Si at the (11-23)[1-100] symmetric tilt grain boundary of hcp Ru, one solute per 0.83 nm² of GB, occupying the most loosely packed Ru site / DFT-r2SCAN (remark: this method missed its lab check) / segregation energy from substitutional solution in bulk ruthenium (negative when the solute is bound): -0.57 eV